Computed values

At the rev-vdW-DF2 on r2SCAN+rVV10 geometries level, the reaction La-O + H2 → La-H + H-O of one molecule with one La-O bond in glassy LaAlO3 (for cleavage of one typical La–O bond of length 2.68 Å, La center bound to 6 O, departing O bound to 1 Al and 3 La, angles at O of 92°, 100° and 141° to the bond) (remark: the same calculation in r2SCAN+rVV10 missed its lab check on reaction energies; a learned potential made the glass; other bonds change too; the search is unsure in glasses with a metal; the attacked bond doesn't fully break) shows an energy change on reaction, starting from the free gas and the gas-free glass (negative when favoured) of 1.55 eV.

At the PBEsol on rescaled r2SCAN geometries level, the Al-P pair (Al on Ru's site and P on Ru's site) in Ru [P63/mmc] (96-site supercell, 3.81 Å apart, on lattice sites 3.79 Å apart, sharing 4 host neighbours) (remark: the same calculation in r2SCAN missed its lab check on indium's pairs in Cu and Ag; the interaction reaches far, so further shells and periodic images may matter) shows a binding energy Eb (positive values indicate an attractive interaction) of -0.006 eV.

According to LDA + Kubo-Greenwood on PBEsol geometries, randomly placed interstitial B atoms in Co (cobalt) [P6_3/mmc] (12.0 defects per 100 lattice sites, initialized ferromagnetically, no phonons, orientationally averaged, Mott two-current model without spin mixing) (remark: not checked against measurements; spin mixing could raise it; functionals differ widely on it; from only two cells; many defects may have changed form on relaxing; a cell changed shape, which a film might not allow) has a residual resistivity ρ0 of 44.4 μΩ-cm and a residual resistivity per unit defect concentration of 3.7 μΩ cm per % of sites.

According to HSE, a vacancy of Ge next to interstitial H in diamond-cubic Ge [Fd-3m] (at the measured lattice, charge 0, spin 1/2, about Cs symmetry, nucleus: Ge with 4 Ge at 2.44 to 2.49 Å, 5.89 Å from the atom with the most spin, mean of 2 alike) (remark: probably depends on the cell's size; sensitive to the k-mesh; rough, as it's sensitive to the k-mesh; the isotropic part lacks core polarization) has a smallest-magnitude principal value of the ⁷³Ge hyperfine tensor of -6.92 MHz, an intermediate-magnitude principal value of the ⁷³Ge hyperfine tensor of -7.18 MHz and a largest-magnitude principal value of the ⁷³Ge hyperfine tensor of -13.5 MHz.

At the ωB97M-V/SMD//B3LYP-D4 level, the aqueous cleavage of the Si-Si bond of SiF3-SiH2F (a cluster model of silicon) by water (3 further explicit waters, in pure water, associative path) (remark: this method missed its lab check; the change with temperature is unreliable) shows an activation free energy at 80 °C (largest rise from the reactants or any earlier minimum) of 88.8 kJ mol⁻¹, a log10 of the reaction rate per bond in 1/s from the Eyring equation for pure water at 80 °C of -0.3, an activation free energy at 160 °C (largest rise from the reactants or any earlier minimum) of 102.2 kJ mol⁻¹ and a log10 of the reaction rate per bond in 1/s from the Eyring equation for pure water at 160 °C of 0.6.

According to r²SCAN, In-substituted ZnTe (F-43m, 3.12% In occupancy on the Zn site, 5.6×10²⁰ cm⁻³) (periodically arranged neutral impurities, cell dimensions from r2SCAN+rVV10 for the undoped crystal, no spin-orbit interaction) (remark: not checked against measurements; its carriers are neither clearly free nor bound) has a theoretical mean energy of the majority-spin In s level in the gap relative to the VBM of 1.77 eV, a theoretical bottom of the majority-spin In s level in the gap above the valence band edge of 1.44 eV, a theoretical upper edge of the majority-spin In s in-gap level relative to the VBM of 1.86 eV, a filling fraction of the majority-spin In s state in the bandgap of 96 % and a share on In of the majority-spin In s level in the gap of 35 %.

At the r2SCAN on HSE06 geometries level, the (Ta_Hf + N_O) complex in ferroelectric orthorhombic hafnium oxide (charge +1, spin 1/2, on the O site with 3 Hf at a mean 2.10 Å, about C1 symmetry, nucleus: O with 3 Hf at 2.03 to 2.16 Å, 2.68 Å from the atom with the most spin) (remark: the electron may be partly the host's own; in a test radical the isotropic part was over 25% off the all-electron value) shows a ¹⁷O Fermi contact term of -13.8 MHz and a ¹⁷O anisotropic hfi parameter (A∥ − a)/2 of -7.13 MHz.

At the PBEsol ΔSCF on r2SCAN+rVV10 geometries level, an N atom (in C6H18N3Ti; bonded to 2 C and Ti, and to Si of the surface; one of 2 alike) of reacted Ti(NMe2)4 (split into C6H18N3Ti (on N and Si) and C2H6N (on Si)) on bare β-Si3N4(0001) (coverage 0.67 per nm²) (remark: not checked against measurements; the surface is metastable, as it has a lower form; other products may be lower) shows a N 1s binding energy shift relative to N bonded to 2 C and Ti in gas-phase TDMAT of 1.62 eV.

According to HISS, interstitial H near the interface of amorphous SiO2 on monolayer MoS2 (0.4 Å into the monolayer MoS2 from interface 1, bonded to 1 O at charge +1, bonded to 1 S at charge -1) (remark: one site in one model; its depth differs with its charge; the same calculation in HSE06 missed its lab check) has an ε(+1/0) − E_VBM (monolayer MoS2) of 1.56 eV.

According to r2SCAN+rVV10, the reaction Zr* + F* + iPrOH(g) → Zr(OiPr)* + HF(g) at a top Zr atom (originally bonded to 6 F; already out on the surface, 6.4 Å from its lattice site) on ZrO2(-111) (monoclinic, fluorinated surface, 18.0 F/nm²) (reconstructed surface, 1.33 nm² cell) (remark: not checked against measurements; includes a rearrangement of the surface; the surface has many rebuilt forms, and lower ones may exist; the surface is metastable, as it has a lower form) has a reaction energy of the ligand's uptake of -0.02 eV.

According to optB88-vdW//rev-vdW-DF2, the reaction CH3NH2* → CH3* + NH2* on Al/Cu-terminated θ-CuAl2(101) (remark: not checked against measurements) has a ΔE_rxn (species adsorbed separately) of -0.72 eV.

At the r2SCAN+rVV10//rev-vdW-DF2 level, the reaction MoCp(CO)2(NO)* → Mo(cyclo[CCHCHCHCH])(CO)2(NO)* + H* on Mo(110) precovered with 9.1 CO per nm² (slab area 1.75 × 10⁻¹⁴ cm² per cell) (remark: the same calculation in rev-vdW-DF2 missed its lab check on clean surfaces' barriers; an adsorbed state may be short-lived; the barrier may be too high, as the path starts above the reactants' lowest state; the layer rearranges into a higher form than its reference, and a lower one may exist) shows an Ea from the adsorbed reactant of 2.71 eV.

At the HSE06 ΔSCF on r2SCAN+rVV10 geometries level, an Al atom (in C6H18AlN3; bonded to 3 N, and to Cl of the surface) of reacted Al(NMe2)3 (turned into C6H18AlClN3 (with Cl from the slab, on Si)) on Si(100)-(2×1), with one Cl on each dimer atom (coverage 0.85 per nm²) (remark: not checked against measurements; other products may be lower) shows a core-level Al 2p3/2 binding-energy shift (relative to Al bonded to 3 N in gaseous Al(NMe2)3) of -0.58 eV.

At the r2SCAN+rVV10//rev-vdW-DF2 level, the reaction SiF* → F* + Si* on Si-terminated tetragonal WSi2(112) precovered with 12.1 O per nm² (1.24 nm² cell) (remark: the same calculation in rev-vdW-DF2 missed its lab check on clean surfaces' barriers; the surface itself rearranges; the layer rearranges into a higher form than its reference, and a lower one may exist; may include a further rebuilding of the surface) shows an Ea of the reverse step, with the products adsorbed apart as the reference of 1.39 eV and a change in apparent activation energy relative to the clean surface, both measured from the gas phase of -0.08 eV.

At the RPBE + harmonic transition-state theory on rescaled r2SCAN geometries and vibrations level, N migration by the interstitial mechanism in TiSi2 [Cmcm] (in the fastest direction, along [001], under 1 bar each of NH3 and H2, as if the solution stayed dilute and no compound formed) (remark: not checked against measurements; an unconverged hop may be higher) shows a log10 P (permeability in atoms/m/s, T = 100 °C) of -16.8, a log10 P (permeability in atoms/m/s, T = 400 °C) of 1.2 and a log10 P (permeability in atoms/m/s, T = 800 °C) of 9.8.

According to r²SCAN, the (H_i + v_Be) complex in α-beryllium oxide (charge -1, Cs symmetry, local vibrational mode: the 2nd highest of 3, a bend or wag of H across its bond to O) (remark: may lie within the host's longitudinal optical band) has a harmonic frequency of 1118 cm-1.